First-principles data

Formula & Symmetry & System & Theory & Result \\
\hline
V4Ga2O13 & C2/m, no. 12 & - & r²SCAN+U & V/N 11.6 Å^3/atom \\
half-Heusler RuZrTe & - & temperature: 300 & r²SCAN+rVV10 & lattice thermal conductivity along [001] at 300 K obtained by solving the BTE with r2SCAN force constants 19.35 W/(m K) \\